MACE-MPA-0 (machine-learned potential) predicts that SrAs2 (space group P21/m) has a bulk modulus of 41 GPa.
PET-OMat-S (machine-learned potential) predicts that ZrIrPtZn intermetallic (space group I-4m2, tetragonal) has a bulk modulus of 185 GPa.
PBEsol gives BaRuIrGe2 (space group I-4m2) a bulk modulus of 81 GPa.
PBEsol predicts that ScInN<sub>2</sub> (scandium indium nitride) (space group Pmma, orthorhombic) has a bulk modulus of 157 GPa.
PBEsol predicts that La<sub>2</sub>Ni<sub>2</sub>AsP (space group P-6m2, hexagonal) has a bulk modulus of 113 GPa.
PBEsol gives InAsO<sub>4</sub> (space group I-4, tetragonal) a bulk modulus of 15 GPa.
PET-OMAD-S (machine-learned potential) gives ZrAg<sub>2</sub>In intermetallic (space group P4mm, tetragonal) a bulk modulus of 101 GPa.
B3LYP predicts that Mg4HgZnTe6 (space group P3m1) has a bulk modulus of 35 GPa.
PET-OMAD-S (machine-learned potential) gives Nb<sub>2</sub>PtPd<sub>3</sub> intermetallic (space group Pmm2, orthorhombic) a bulk modulus of 212 GPa.
PBEsol gives InGa<sub>2</sub>B<sub>2</sub>P<sub>5</sub> (space group R3m, rhombohedral) a bulk modulus of 94 GPa.
HSE06+D3(BJ) gives BiSeI (space group C2/m, monoclinic) a bulk modulus of 26 GPa.
BEEF-vdW gives ZrAgCu intermetallic (space group I4mm, tetragonal) a bulk modulus of 108 GPa.
PBEsol gives Ba<sub>2</sub>CaTe<sub>3</sub> (barium calcium telluride) (space group P-3m1, trigonal) a bulk modulus of 35 GPa.
HSE06 predicts that Hf<sub>2</sub>PdAu intermetallic (space group Fm-3m, cubic) has a bulk modulus of 155 GPa.
PET-MAD-S 1.6 (machine-learned potential) gives NbMoN<sub>2</sub> (niobium molybdenum nitride) (space group Pnnm, orthorhombic) a bulk modulus of 295 GPa.
rVV10 gives WVMo<sub>2</sub>S<sub>8</sub> (tungsten vanadium molybdenum sulfide) (space group P-6m2, hexagonal) a bulk modulus of 57 GPa.
PBEsol gives NbV<sub>2</sub>SiC<sub>4</sub> (space group P3m1, trigonal) a bulk modulus of 212 GPa.
MACE-MPA-0+D3(BJ) (machine-learned potential) gives MgZn<sub>5</sub>Te<sub>6</sub> (magnesium zinc telluride) (space group P3m1, trigonal) a bulk modulus of 50 GPa.
SevenNet-l3i5 (machine-learned potential) gives CaSnSe<sub>2</sub> (calcium tin selenide) (space group P4/mmm, tetragonal) a bulk modulus of 44 GPa.
PBEsol gives AgSnSb (silver tin antimonide) (space group F-43m, cubic) a bulk modulus of 68 GPa.
PET-MAD-S 1.6 (machine-learned potential) predicts that Pb<sub>2</sub>Sn<sub>2</sub>HgSe<sub>5</sub> (lead tin mercury selenide) (space group Cm, monoclinic) has a bulk modulus of 34 GPa.
PBEsol gives MgCo<sub>3</sub>Mn<sub>6</sub>O<sub>16</sub> (magnesium cobalt manganese oxide) (space group P3m1, trigonal) (remark: not the ground state) a bulk modulus of 173 GPa.
HSE06 gives TiRhPtAl intermetallic (space group I-4m2, tetragonal) a bulk modulus of 220 GPa.
PET-MAD-S 1.6 (machine-learned potential) gives Zr<sub>2</sub>WGe<sub>2</sub>Si<sub>4</sub> (space group C222, orthorhombic) a bulk modulus of 136 GPa.